First-principles data

[r²SCAN] BaMgO2 [P4/mmm]: volume per atom = 16.7 Å^3/atom
[r²SCAN] Gd2ZrO5 (2 1 0) [Pnma]: VBM depth below vacuum = 6.11 eV
[r2SCAN+rVV10] monoclinic GaAlO3 [C2/m], (11-2) surface: VBM depth below vacuum = 6.95 eV
[r2SCAN+rVV10] ScGa(BO3)2 [R-3]: modulus of rigidity = 102 GPa, E-modulus = 261 GPa